According to a collision-limit estimate on PBE0-D3(BJ), the gas-phase reaction ReCp(C2H4)(CO)2 → ReCp(C2H4)(CO) + CO (remark: not checked against measurements) has a log10 of an upper bound on the high-pressure rate constant in s⁻¹ at 200 °C of -10.9, a log10 of an upper bound on the high-pressure rate constant in s⁻¹ at 300 °C of -5.9 and a log10 of an upper bound on the high-pressure rate constant in s⁻¹ at 400 °C of -2.3.

At the DFT-r2SCAN level, wurtzite ZnO doped with 4.17% Cd on the cation sites (stress-free, one quasi-random Zn46Cd2O48 cell) (remark: the same calculation in r2SCAN+rVV10 missed its lab check) shows an εxx^∞ (x ⊥ c) of 4.43 and an ε∞ parallel to c of 4.49.

At the DD-PBE0 on HSE06 geometries level, a nearest-neighbor N_O–Mg_Si pair in alpha-quartz SiO2 (charge +2, spin 1/2, about C1 symmetry, nucleus: Si with 4 O at 1.59 to 1.70 Å, 2.71 Å from the atom with the most spin) shows a ∫(ρ↑ − ρ↓) dV over the atom's Voronoi cell of 0.004 electrons.

At the LAK + a wind-force scattering model level, the migration of a lattice Si atom into a neighboring V_Si site in Si2 V1 [P6222, hexagonal] (2.47 Å jump with fractional vector 0.33, 0.16, 0.33) (remark: the same calculation in r2SCAN missed its lab check; its sign is often wrong in transition metals) shows an electromigration wind-force coefficient K, Z*_wind × ρ, with j parallel to the jump vector (negative = force in the direction of electron flow) of -45 μΩ·cm.

At the optB88-vdW//r2SCAN+rVV10 level, tetrakis(dimethylamido)hafnium adsorbed on O-covered TiN(111) (1 ML O in the sites the next N layer would occupy), 1/3 of the O carrying H (0.93 nm² cell) (remark: not checked against measurements; a lower, reacted state exists) shows an adsorption energy of the intact molecule, negative when bound of -0.79 eV.

At the scalar-relativistic CCSD(T) level, a pair of neutral Ne and Au atoms in vacuum (lowest electronic state found, head-on collision, by centre-of-mass energy) (remark: not checked against measurements) shows a distance of closest approach r0 at E = 1 eV of 2.085 Å, a distance of closest approach r0 at E = 3 eV of 1.783 Å, a distance of closest approach r0 at E = 10 eV of 1.493 Å, a distance of closest approach r0 at E = 30 eV of 1.250 Å, a distance of closest approach r0 at E = 100 eV of 0.985 Å and a distance of closest approach r0 at E = 300 eV of 0.750 Å.

At the scalar-relativistic MP2 level, an isolated pair of neutral Tc and Sb atoms (lowest electronic state found, spin-unrestricted) (remark: less sure, as one determinant describes the pair poorly; unlike r2SCAN's) shows a net unpaired electron count at an internuclear distance of 1.5 Å of 0.00.

According to DFT-PBEsol, Si randomly substituted for Ir in Ir1 Si1 [Pnma, orthorhombic] (3.0 per 100 lattice sites, or 6% of the Ir sites) (remark: part may come from the host's own distortion; a cell changed shape, which a film might not allow) has a root mean square deviation (RMSD) of atomic positions from the lattice sites of 0.17 Å and a largest principal strain against the perfect crystal at equal volume (in any cell, uncertain by up to 2 points) of 5.8 %.

According to r2SCAN + one-dimensional multiphonon theory with HSE06 coupling, Fe_Si in beta-Si3N4 (net spin 4 μB at charge 0 and 5 μB at charge -1) (remark: the spin is unsure; may be a broken-symmetry spin state; from an extrapolated curve; near or past the s-wave limit, so it only shows fast capture; such values missed their lab check badly, and real capture can be far faster) has a hole capture cross-section σp at 300 K via direct multiphonon emission, defect charge q = -1 before capture of 7.9e-14 cm².

According to PBEsol on HSE06 geometries, interstitial H (charge +1; 2.2 Å into the amorphous SiO2 from the interface; nearest its centre are H at 0.0 Å, O at 1.0 Å and O at 2.1 Å) in a stack of monoclinic HfO2(001) on amorphous SiO2 (remark: atoms' shifts narrowly missed their lab check; one small model of the interface; includes a wider rearrangement of the stack) has an initial-state contribution to the defect-induced Si 2p binding-energy shift of an atom 3.5 Å from the defect's center of 0.32 eV, an initial-state contribution to the defect-induced Si 2p binding-energy shift of an atom 3.9 Å from the defect's center of 0.35 eV and an initial-state contribution to the defect-induced O 1s binding-energy shift of an atom 3.9 Å from the defect's center of 0.55 eV.

At the r2SCAN+rVV10 level, the reaction H* + H* → H2(g) (recombinative desorption) at neighbouring atoms of two dimers in one row (Ge-H and Ge-H) on H-covered Ge(001)-(2×1) with one C atom as the other half of the first atom's dimer (2.56 nm² cell) shows a d(H–H) at the TS (bond formed) of 0.92 Å, a TS bond length of the shorter of the two Ge–H bonds that are cleaved of 1.96 Å, a TS bond length of the longer of the two Ge–H bonds that are cleaved of 1.97 Å and a lower bound on ν_imag at the transition state of 128 cm⁻¹.

According to optB88-vdW//rev-vdW-DF2, the loss of one Cl atom from adsorbed CH3Cl to the Al/Ir-terminated IrAl(110) surface, leaving CH3* and Cl* (remark: the same calculation in rev-vdW-DF2 missed its lab check) has a reaction barrier measured from the adsorbed reactant of 0.87 eV and a transition-state level on the energy profile, with the gas-phase reactant as zero of 0.44 eV.